DFT results

At the DD-RSH-CAM level, the point defect Li_Bi (site 2 of 2) in triclinic TaBiO4 (1 in every 4 substituted) shows a computed HOMO-LUMO gap of 2.465 eV.

At the vdW-DF3-opt2 level, the point defect Nb_Hf (site 1 of 2) in Ti2Hf2S5Se3 (P3m1, no. 156) (1 in every 8 substituted) shows a computed HOMO-LUMO gap of 0.000 eV.

At the mBEEF level, the point defect Cd_Au (6-fold site) in AuScOSe (P2_1, no. 4) (1 in every 8 substituted) shows a computed HOMO-LUMO gap of 0.000 eV.

At the LDA level, the neutral point defect Ga_i in Al5GaIn2N8 (Cm, no. 8) (32-site supercell) shows a computed HOMO-LUMO gap of 0.000 eV.

At the HISS level, the point defect Hg_Al in Al2TiBr8 (C2/c, no. 15) (1 in every 8 substituted) shows a computed HOMO-LUMO gap of 1.726 eV, a total spin moment ms of the cell of 7 μB and a largest atomic spin magnetic moment of 1.739 μB.

According to LDA, the point defect Sn_Sb (site 4 of 4) in AlGa2PSb2 (P1, no. 1) (1 in every 12 substituted) has a computed HOMO-LUMO gap of 0.000 eV.

According to DD-RSH-CAM, beta-CuB4O7 has a computed HOMO-LUMO gap of 9.108 eV and a largest atomic spin magnetic moment of 0.900 μB.

At the HSE06 level, Cu substituting for Ta in TaAs (I41md) (1 in 18) shows a computed HOMO-LUMO gap of 0.000 eV.

According to r2SCAN+SOC, the point defect Si_As (next to 2 Hf, 4 Pd and 1 Ti) in Pd4TiHf2As4 (Pm, no. 6) (1 in every 16 substituted) has a computed HOMO-LUMO gap of 0.000 eV.

At the rev-vdW-DF2 level, ReSTe (F-43m, no. 216) shows a computed HOMO-LUMO gap of 0.059 eV.

At the TASK level, the neutral point defect V_P (site 3 of 4) in ordered AlP0.8Sb0.2 (Cm, no. 8) (30-site supercell) shows a computed HOMO-LUMO gap of 0.000 eV.

At the HSE06 level, the point defect N_O in Pb2OClI (C2/m, no. 12) (1 in every 6 substituted) shows a computed HOMO-LUMO gap of 1.385 eV, a total spin moment ms of the cell of 1 μB and a largest atomic spin magnetic moment of 0.753 μB.

At the r2SCAN level, a neutral Al vacancy (site 1 of 2) in Y2In3Al3N8 (P-4) (32-atom cell) shows a computed HOMO-LUMO gap of 0.029 eV.

According to HSE06, the point defect P_V in VY2O5 (C2/c, no. 15) (1 in every 4 substituted) has a computed HOMO-LUMO gap of 0.672 eV, a total spin moment ms of the cell of 4 μB and a largest atomic spin magnetic moment of 1.749 μB.

According to HSE06, the neutral point defect V_Sb (site 1 of 3) in ordered InP0.5Sb0.5 (P3m1, no. 156) (36-site supercell) has a computed HOMO-LUMO gap of 0.000 eV.

According to DD-r2SCANH, Nb substituting for Si in beta-cristobalite SiO2 (I-42d) (1 in 16) has a computed HOMO-LUMO gap of 5.747 eV, a total spin moment ms of the cell of 1 μB and a largest atomic spin magnetic moment of 0.550 μB.